{"formula": "tetragonal BaPdP", "sg": "No. 109", "case": "(110) facet, 12.4 Å film", "xc": "r2SCAN+SOC", "work function Φ [eV]": 3.04}
{"formula": "PtSSe", "sg": "Pm", "case": "sheet, 2 layers", "xc": "HSE06+D3", "average nearest-neighbor distance ⟨d_NN⟩ [Å]": 2.409, "out-of-plane distance between the outermost atoms [Å]": 8.189, "mean interlayer distance [Å]": 5.346}
{"formula": "Co2Zr3Ge4", "sg": "C2/m", "xc": "PET-OMat-S (machine-learned potential)", "E_f [eV per atom]": -0.64}
{"formula": "monoclinic HfTi3Ni3Si5", "sg": "No. 6", "xc": "r²SCAN", "average DOS within approximately ±0.4 eV of the Fermi level [states/eV per atom]": 0.626}
{"formula": "Zr5Ti3N8", "sg": "P4/mmm", "xc": "r²SCAN", "average DOS within approximately ±0.4 eV of the Fermi level [states/eV per atom]": 0.373}
{"formula": "monoclinic ordered Sr0.2Ca0.8S", "sg": "No. 12", "case": "(100) facet, 5.8 Å film", "xc": "mTASK", "IP [eV]": 3.90}
{"formula": "RhPt8Pd2", "sg": "C2/m", "case": "(100) surface, 20.3 Å film", "xc": "DFT-LDA", "remark": "doubtful: it includes the strain energy of another functional's geometry", "surface energy per unit area [J/m²]": 2.37}
{"formula": "tetragonal Ca2Ni3P4", "sg": "No. 115", "case": "neutral Ni antisite on the P site (5-fold site), 36-atom cell, from the pure elements", "xc": "r2SCAN+rVV10", "energy of formation [eV]": 2.35}
{"formula": "CaF2", "sg": "Pnma", "xc": "r²SCAN", "average electron effective mass [m₀]": 0.58}
{"formula": "inverse perovskite Sr3GeO", "sg": "No. 62", "xc": "PBEsol+D3(BJ)", "calculated largest energy gap near the Fermi level [eV]": 0.359, "calculated ε(lowest unoccupied) − ε(highest occupied) [eV]": 0.359}
{"formula": "Sc2CoAl8", "sg": "P4/mmm", "case": "Nb substituting for Sc, 1 in 8", "xc": "optB86b-vdW", "average DOS within approximately ±0.4 eV of the Fermi level [states/eV per atom]": 0.342}
{"formula": "orthorhombic Mo2WPt6Cu3", "sg": "No. 65", "xc": "HSE", "remark": "doubtful: it includes the strain energy of another functional's geometry", "E_f [eV per atom]": -0.32}
{"formula": "rhombohedral Hf2GeSb", "sg": "No. 160", "case": "Bi on the Sb site, 1 in 13", "xc": "TM", "average DOS within approximately ±0.4 eV of the Fermi level [states/eV per atom]": 0.508}
{"formula": "rhombohedral Mg3Hf2", "sg": "No. 166", "case": "Zr on the Hf site, 1 in 14", "xc": "r²SCAN", "average DOS within approximately ±0.4 eV of the Fermi level [states/eV per atom]": 0.588}
{"formula": "monoclinic Li2GeZrSe4", "sg": "No. 10", "case": "P on the Se site (next to 1 Ge, 3 Li and 2 Zr), 1 in 16", "xc": "SevenNet-l3i5 (machine-learned potential)", "energy of substitution [eV]": 0.96}
{"formula": "tetragonal Pt8In", "sg": "No. 139", "case": "(100) facet, 12.6 Å film", "xc": "r2SCAN+SOC", "calculated bandgap energy [eV]": 0.00}